Computed values

tetragonal In1 N3 Y2 in No. 139, Sn_In, 1 in every 5 substituted by DFT-PBEsol => ΔE_sub 0.65 eV
rock-salt YN, (001) slab, film thickness 22.1 Å by PW91 => EA 3.06 eV
Sc3InN4 in I4/mmm, C substituting for N (next to 2 In and 4 Sc), 12.5% C by DFT-r2SCAN (remark: doubtful: the moment doesn't fit the electron count, so bands are partly filled on this k-mesh) => total spin moment per cell 0.525 μ_B, maximum spin magnetic moment on a single atom 0.143 μ_B
tetragonal Cu1 Li1 Sb6 Zr4 in No. 121 by DFT (LDA) => theoretical band gap Eg 0.00 eV
monoclinic Cd3 Hg3 S2 Se1 Te3 in No. 8 by Stillinger-Weber (force field) => Voigt–Reuss–Hill shear modulus 20.43 GPa, Young's modulus (Voigt–Reuss–Hill average) 53.91 GPa, maximum phonon frequency at Γ (simulation cell) 325.4 cm^-1, formation energy referenced to the R3m phases of CdHgSeTe and CdHgSTe -0.756 meV atom⁻¹, isotropic Poisson ratio (VRH) 0.319, polycrystalline longitudinal sound velocity 3.358 km/s
monoclinic Hf1 Pt2 Se5 Te1 in No. 8, (010) slab, film thickness 5.6 Å by DFT-PBEsol => specific surface energy 0.86 J m-2
monoclinic Al6 Ni3 Pt1 Ru2 in No. 8 by PET-OMat-S (machine-learned potential) => formation energy from the elements -0.74 eV atom⁻¹
hexagonal Ag3 Ga2 Li3 in No. 187, neutral v_Ga (site 2 of 2), 24 atoms per supercell by DFT-PBEsol => average DOS within approximately ±0.4 eV of the Fermi level 0.334 states/eV per atom